Calculations on rock salt AlN with Be on 8.33% of the cation sites and Si on 8.33% of the cation sites (stress-free, one quasi-random Al40Be4Si4N48 cell) with HSE06 on r²SCAN+rVV10 geometries (remark: the same calculation in r2SCAN+rVV10 missed its lab check) yield a total energy difference with respect to the wurtzite phase of 356.8 meV per formula unit.
With r²SCAN+rVV10, we obtain for layered hexagonal AlN (layers constrained to be planar) co-doped with 2.08% Si on the cation sublattice and 2.08% C on the anion sublattice (zero external stress, random alloy modelled by one Al47SiCN47 SQS) (remark: not checked against measurements) a total energy difference with respect to the wurtzite phase of 231.1 meV per formula unit.